Q: What does CCSD(T)//ωB97X-D3(BJ) give for the gas-phase dissociative electron attachment e⁻ + TiCl(OH) → Ti(OH) + Cl⁻ (remark: not checked against measurements; a ground state's spin is unsure)?
A: The 0 K thermochemical threshold energy is 1.83 eV.

Q: What does LAK on r2SCAN geometries give for an O atom (bonded to 3 In and 1 Ga at 1.94 to 2.27 Å) in In-Ga-O in the amorphous phase (In:Ga at. ratio 1:2) (defect-free, quenched sample 2) (remark: such values missed their lab check; a learned potential made the glass)?
A: The ¹⁷O quadrupole coupling constant (C_Q) is -2.13 MHz.

Task: estimate the r2SCAN-D4//PBE0-D3(BJ) result for gaseous ReCl3 (remark: a ground state's spin is unsure).
Answer: E(S=1) − E(S=2) 17.5 kJ mol⁻¹ and energy of the broken-symmetry singlet relative to the quintet 37.7 kJ/mol

Q: What does PBEsol on HSE06 geometries give for a complex of a missing O atom and a missing O atom in monoclinic zirconium oxide (space group P2₁/c) (charge +1, spin 1/2, on the O site with 4 Zr at a mean 2.21 Å and the O site with 3 Zr at a mean 2.09 Å, about C1 symmetry, nucleus: Zr with 6 O at 2.05 to 2.18 Å, 4.14 Å from the atom with the most spin) (remark: not checked against measurements)?
A: The quadrupole interaction constant eQV_zz/h for zirconium-91 is -62.4 MHz.

Task: estimate the r2SCAN+rVV10 result for the etch step Cl2(g) → 2 Cl (each on 1 Zr) (Cl2 breaking its Cl-Cl bond) on ZrN (100) surface, no adsorbates (1.36 nm² cell) (remark: not checked against measurements; no saddle was found).
Answer: activation energy referenced to the starting configuration of the path 0.00 eV

Q: What does r2SCAN-D4//ωB97X-D3(BJ) give for the reactant complex of the gas-phase ligand exchange Cu(iPr-amd) + BH3 → CuH + BH2N(C(CH3)(NCH(CH3)2))(CH(CH3)2) (singlet; iPr-amd: N,N'-diisopropylacetamidinate) (remark: not checked against measurements)?
A: The H(298 K) − ΣH(free reactants, 298 K) is -169.4 kJ mol⁻¹.

Q: What does ωB97M-V//ωB97X-D3(BJ) give for PtCl₂(CO)₂ + HCl → PtHCl₃(CO)₂ (gas phase, oxidative addition) (remark: this method missed its lab check on activation energies)?
A: The ΔH‡ (298 K, singlet path, vs. separated reactants) is 200.7 kJ mol⁻¹.

Q: What does LDA give for In-doped rutile TiO₂ with 2 In replacing Ti and 1 O vacancy per 8 formula units (lowest arrangement found, stress-free, space group Imm2, the ideal rutile cell's axes a ≤ b, single domain at 0 K and fixed strain) (remark: the same calculation in r2SCAN+rVV10 missed its lab check; undoped rutile TiO2 comes out much too soft)?
A: The differential permittivity along b averaged over fields from −1 to +1 MV/cm is 34.2, the b-axis induced polarization at E = 1 MV/cm (stiffer bias polarity) is 2.91 μC/cm2, the stored energy density at 1 MV/cm along the b axis for the stiffer field polarity is 1.44 J/cm³, the field-induced polarization at 1 MV/cm along b in the softer sense is 2.96 μC/cm2 and the stored energy density U under an electric field of 1 MV/cm in the more polarizable sense along b is 1.47 J/cm³.

Task: estimate the ωB97M-V/C-PCM//B3LYP-D4 with no outer waters and a literature proton hydration energy result for the aqueous equilibrium [LaF4(H2O)3]⁻ ⇌ [LaF4(OH)]²⁻ + 2 H2O + H⁺ (remark: the same calculation in ωB97M-V/SMD missed its lab check).
Answer: pKa value at 25 °C 15.0

Q: What does LAK on r2SCAN geometries give for an O atom (bonded to 1 In and 3 Zn; 3.95 Å from the defect) at interstitial H (charge -1; as a hydroxyl; nearest metals Zn at 2.4 Å, In at 2.6 Å, In at 2.6 Å, In at 2.9 Å and Zn at 3.2 Å) in a-InGaZnO₄ at a low density of 4.75 g/cm³ (remark: such values missed their lab check; a learned potential made the glass; it may ionize in a larger cell; metals trap two of the electrons, and in HSE06 such forms are almost never as stable as charge +1)?
A: The ¹⁷O quadrupole coupling constant (C_Q) is 3.61 MHz.

Task: estimate the PBEsol ΔSCF on r2SCAN+rVV10 geometries result for a surface Hf atom (bonded to 4 O and 2 H; 0.9 Å below the adsorbate-free surface's top heavy atom) beside reacted SiH4 (split into SiH3 (on Hf and O) and H (on Hf)) on clean monoclinic HfO₂(001) surface (coverage 0.95 per nm²) (remark: its lab check passed, but had no case like this; the surface is metastable, as it has a lower form; other products may be lower; less sure for a transition metal in a compound).
Answer: ΔBE(Hf 4f7/2) vs. the substrate peak -0.10 eV

Q: What does DD-PBE0 on HSE06 geometries give for Rh at a substitutional site in diamond cubic elemental silicon (space group Fd-3m) (charge 0, spin 1/2, about C3v symmetry, nucleus: Si with 4 Si at 2.34 to 2.35 Å, 2.34 Å from the atom with the most spin, mean of 3 alike) (remark: sensitive to the k-mesh; the isotropic part lacks core polarization)?
A: The isotropic ²⁹Si hyperfine parameter A_iso is 2.58 MHz and the ²⁹Si anisotropic HFCC A_aniso (A∥ = A_iso + 2A_aniso) is 0.52 MHz.